{"formula": "hydroxylated α-cristobalite SiO2(101) (single silanols, 4.9 OH/nm²)", "case": "reaction O-H* + Sn(OMe)4 → O-Sn(OMe)3* + MeOH (first ligand exchange), A_cell = 1.63 nm²", "xc": "r2SCAN+rVV10", "remark": "this method missed its lab check on barriers", "barrier height ΔE‡ referenced to the adsorbed reactant state [eV]": 0.40, "energy of the activated complex with the isolated reactants taken as zero [eV]": -1.35, "back-reaction barrier from the surface-bound products [eV]": 0.49, "overall energy barrier including desorption (largest rise from any state to a subsequent one) [eV]": 0.85}